Simulation summary

DFT (r2SCAN) gives TlZn3GaO6 (R3m) a LTC in the direction of easiest heat flow at room temperature from the phonon Boltzmann equation at the r2SCAN level of 19.76 W m⁻¹ K⁻¹.
DFT (r2SCAN) predicts that Nd2O2S (P-3m1, no. 164) has a LTC in the direction of easiest heat flow at room temperature from the phonon Boltzmann equation at the r2SCAN level of 15.62 W m⁻¹ K⁻¹.
r2SCAN+rVV10 predicts that Cu2Al2TeSe3 (C2, no. 5) has a LTC in the direction of easiest heat flow at room temperature from the phonon Boltzmann equation at the r2SCAN level of 6.60 W m⁻¹ K⁻¹.
DFT (r2SCAN) gives rock-salt YN (Fm-3m, no. 225) a LTC in the direction of easiest heat flow at room temperature from the phonon Boltzmann equation at the r2SCAN level of 21.26 W m⁻¹ K⁻¹ and a ratio of polycrystalline to single-crystal lattice thermal conductivity for 50 nm grains at room temperature in r2SCAN of 52.4 %.
DFT (r2SCAN) predicts that chalcopyrite AgAlSe2 has a LTC in the direction of easiest heat flow at room temperature from the phonon Boltzmann equation at the r2SCAN level of 0.92 W m⁻¹ K⁻¹.
DFT (r2SCAN) gives CdSiAsP (Cc) (temperature: 300) a LTC in the direction of easiest heat flow at room temperature from the phonon Boltzmann equation at the r2SCAN level of 10.81 W m⁻¹ K⁻¹, an average LTC at room temperature excluding isotope scattering, from r2SCAN Boltzmann transport calculations of 10.40 W m⁻¹ K⁻¹, a τ_4ph⁻¹/τ_tot⁻¹ for heat-carrying modes (r2SCAN-BTE, T = 300 K) of 10.1 %, a cutoff MFP giving half of the total lattice thermal conductivity at room temperature by the BTE with the r2SCAN meta-GGA of 407.3 nm, a lattice contribution to the thermal conductivity along a at room temperature (Boltzmann transport, r2SCAN functional) of 10.57 W m⁻¹ K⁻¹ and a phonon thermal conductivity along b at room temperature from r²SCAN Boltzmann transport calculations of 9.62 W m⁻¹ K⁻¹.
DFT (r2SCAN) gives Cu2HgSiSe3S (Cm, no. 8) a LTC in the direction of easiest heat flow at room temperature from the phonon Boltzmann equation at the r2SCAN level of 1.37 W m⁻¹ K⁻¹.
DFT (r2SCAN) predicts that Ga4TiO8 (C2/m, no. 12) has a LTC in the direction of easiest heat flow at room temperature from the phonon Boltzmann equation at the r2SCAN level of 17.17 W m⁻¹ K⁻¹.
r2SCAN+rVV10 gives AgCd2AlTe4 (I-42m, no. 121) a LTC in the direction of easiest heat flow at room temperature from the phonon Boltzmann equation at the r2SCAN level of 2.16 W m⁻¹ K⁻¹.
DFT (r2SCAN) gives open-framework Si (Si24) a LTC in the direction of easiest heat flow at room temperature from the phonon Boltzmann equation at the r2SCAN level of 92.00 W m⁻¹ K⁻¹.
DFT (r2SCAN) gives ScGaO3 (P63cm) a LTC in the direction of easiest heat flow at room temperature from the phonon Boltzmann equation at the r2SCAN level of 13.58 W m⁻¹ K⁻¹.
DFT (r2SCAN) gives ordered CdSe0.5S0.5 (P3m1, no. 156) a LTC in the direction of easiest heat flow at room temperature from the phonon Boltzmann equation at the r2SCAN level of 8.15 W m⁻¹ K⁻¹.
DFT (r2SCAN) predicts that Sr2ZrO4 (P42/ncm) has a LTC in the direction of easiest heat flow at room temperature from the phonon Boltzmann equation at the r2SCAN level of 2.37 W m⁻¹ K⁻¹.
DFT (r2SCAN) predicts that RbCuHfSe3 (Cmcm, no. 63) (temperature: 300) has a LTC in the direction of easiest heat flow at room temperature from the phonon Boltzmann equation at the r2SCAN level of 2.25 W m⁻¹ K⁻¹, an average LTC at room temperature excluding isotope scattering, from r2SCAN Boltzmann transport calculations of 1.55 W m⁻¹ K⁻¹, a τ_4ph⁻¹/τ_tot⁻¹ for heat-carrying modes (r2SCAN-BTE, T = 300 K) of 17.6 %, a cutoff MFP giving half of the total lattice thermal conductivity at room temperature by the BTE with the r2SCAN meta-GGA of 11.6 nm, a lattice contribution to the thermal conductivity along a at room temperature (Boltzmann transport, r2SCAN functional) of 2.25 W m⁻¹ K⁻¹ and a phonon thermal conductivity along b at room temperature from r²SCAN Boltzmann transport calculations of 0.53 W m⁻¹ K⁻¹.
DFT (r2SCAN) predicts that CaBi2O6 (P-31m, no. 162) has a LTC in the direction of easiest heat flow at room temperature from the phonon Boltzmann equation at the r2SCAN level of 8.22 W m⁻¹ K⁻¹.
DFT (r2SCAN) gives Mg2TeO5 (C2/c, no. 15) a LTC in the direction of easiest heat flow at room temperature from the phonon Boltzmann equation at the r2SCAN level of 13.64 W m⁻¹ K⁻¹.
r2SCAN+rVV10 gives NaLaSe4 (P4/nbm, no. 125) a LTC in the direction of easiest heat flow at room temperature from the phonon Boltzmann equation at the r2SCAN level of 1.95 W m⁻¹ K⁻¹.
r2SCAN+rVV10 gives Er2CTe (R-3m, no. 166) (temperature: 300) (remark: without scattering by electrons; metallic, and in good metals electrons carry most of the heat; the lattice part leaves out scattering by electrons, so may be too high) a LTC in the direction of easiest heat flow at room temperature from the phonon Boltzmann equation at the r2SCAN level of 8.38 W m⁻¹ K⁻¹, an average LTC at room temperature excluding isotope scattering, from r2SCAN Boltzmann transport calculations of 8.54 W m⁻¹ K⁻¹, a lattice contribution to the thermal conductivity along a at room temperature (Boltzmann transport, r2SCAN functional) of 8.00 W m⁻¹ K⁻¹, a phonon thermal conductivity along b at room temperature from r²SCAN Boltzmann transport calculations of 8.00 W m⁻¹ K⁻¹ and a lattice thermal conductivity along [001] at room temperature obtained by solving the BTE with r2SCAN force constants of 8.38 W m⁻¹ K⁻¹.
DFT (r2SCAN) predicts that perovskite LaTmO3 has a LTC in the direction of easiest heat flow at room temperature from the phonon Boltzmann equation at the r2SCAN level of 2.78 W m⁻¹ K⁻¹.
DFT (r2SCAN) gives YAlGeO5 (Pbam, no. 55) a LTC in the direction of easiest heat flow at room temperature from the phonon Boltzmann equation at the r2SCAN level of 12.22 W m⁻¹ K⁻¹.
DFT (r2SCAN) gives half-Heusler YPdSb a LTC in the direction of easiest heat flow at room temperature from the phonon Boltzmann equation at the r2SCAN level of 7.14 W m⁻¹ K⁻¹.
r2SCAN+rVV10 gives Tl2BiSbTe4 (P2/m, no. 10) a LTC in the direction of easiest heat flow at room temperature from the phonon Boltzmann equation at the r2SCAN level of 1.16 W m⁻¹ K⁻¹.
DFT (r2SCAN) gives Cu3VTe4 (P-43m, no. 215) a LTC in the direction of easiest heat flow at room temperature from the phonon Boltzmann equation at the r2SCAN level of 6.37 W m⁻¹ K⁻¹.
DFT (r2SCAN) gives Sc2SiO5 (P2_1/c, no. 14) a LTC in the direction of easiest heat flow at room temperature from the phonon Boltzmann equation at the r2SCAN level of 7.28 W m⁻¹ K⁻¹.